Calculated properties

Calculations on TlCaLaBr6 (#163) with r2SCAN shifted to the HSE06 gap + SOC yield an E_onset (direct absorption, α = 1/μm) of 4.85 eV, a calculated absorption onset energy minus bandgap of 0.43 eV, an E_onset (direct absorption, α = 10/μm) of 5.20 eV, an α at 589 nm (direct transitions only) of 0.00 per μm and a maximum theoretical PV efficiency for a 0.5-micrometer-thick absorber (direct absorption only) of 0.0 %.
Calculations on RbOsF8 (#129) with r2SCAN meta-GGA yield a closest Os–F contact distance of 1.89 Å and a closest Rb–F contact distance of 3.00 Å.
Calculations on rhodium(III) sulfide (Rh2S3) (#60) with r2SCAN meta-GGA yield a ⟨q_Bader⟩(Rh) of 0.60 e and a ⟨q_Bader⟩(S) of -0.40 e.
Calculations on Ce3ThU2N6 (C2/m) with r2SCAN meta-GGA yield a closest U–N contact distance of 2.37 Å, a closest Th–N contact distance of 2.52 Å and a closest Ce–N contact distance of 2.53 Å.
With r2SCAN meta-GGA, we obtain for Ca2Ga7Ge (P-4m2) an optical dielectric constant (real part, 633 nm) of 2.2 and an Im(ε) at 633 nm of 28.
Calculations on RbPb2Br5 (I4/mcm) with r2SCAN+rVV10 yield a conduction-band effective mass of 0.54 m₀.
With r2SCAN meta-GGA, we obtain for Ag3Ga2 (#62) a closest Ag–Ga contact distance of 2.69 Å.
Calculations on Mn3Zn (P4/mmm) with r2SCAN meta-GGA yield a Mn 3d partial density of states at the Fermi level per eV per Mn atom of 0.50 and a Zn 3d partial density of states at the Fermi level per eV per Zn atom of 0.010.